Calculated properties

Q: What does DD-PBE0 on HSE06 geometries give for Si on Zr's site next to interstitial O in monoclinic ZrO2 (P21/c) (charge +1, spin 1/2, about C1 symmetry, nucleus: Zr with 8 O at 2.04 to 2.71 Å, 2.71 Å from the atom with the most spin) (remark: the isotropic part lacks core polarization)?
A: The axial ⁹¹Zr hyperfine coupling b (A∥ = a + 2b) is 0.28 MHz.